Simulation summary

| Compound | Space group | System | Method | Remark | Result |
|---|---|---|---|---|---|
| ordered HfS1.75Se0.25 | - | V_{Hf}⁰ (site 2 of 4) in a sheet, 36 atoms per supercell | PBEsol | - | WF 6.37 eV |
| Hf2PdAu3 | P4mm | - | HSE06 | - | DOS near E_F (about ±0.2 eV) 0.192 states/eV per atom |
| Nb4B2SnS | P-6m2 | - | MS-B86bl | doubtful: it includes the strain energy of another functional's geometry | E_form -0.68 eV/atom |
| V3CrSe8 | R-3m | Sb substituting for Se (next to 1 Cr and 2 V), 1 in 16 | HISS | doubtful | total magnetic moment per cell 12.37 Bohr magnetons |
| Mn2Ga2Ge | P-3m1 | - | HISS | - | DOS near E_F (about ±0.4 eV) 0.338 states/eV per atom; near-E_F spin polarization -14.78 %; maximum local spin moment 3.871 Bohr magnetons |
| CsCl-type RuSi | Pm-3m | Hf_{Ru}, 1-in-16 replacement | PBEsol | - | energy of substitution 2.49 eV |
| NbRh5In4 | P4/mmm | (110) surface, 8.6 Å film | HSE06 | - | WF 4.46 eV |
| SrTiN2 | - | (100) slab, around 10 angstroms thick, outermost titanium swapped out for zirconium | PBEsol | - | calculated VBM–CBM gap 1.08 eV |
| GeSiC | Cm | P_{C} (site 1 of 2), 1-in-12 replacement | GFN1-xTB (tight binding) | - | DOS near E_F (about ±0.4 eV) 0.129 states/eV per atom |
| HfPd2In | P4/mmm | In_{Pd}⁰, 32 atoms per supercell | r2SCAN | - | mean outward displacement of first-shell atoms from the defect site 0.091 Å; maximum change in position of a host atom 0.195 Å |
| TaTe4Cl | C2/c | - | rev-vdW-DF2 | - | mean Cl–neighbor distance (2 nearest neighbors) 2.858 Å |
| Y8CSe3S4 | R-3m | neutral Se vacancy, 32-atom cell, from the pure elements | MS-B86bl | doubtful: it includes the strain energy of another functional's geometry | E_form 3.64 eV |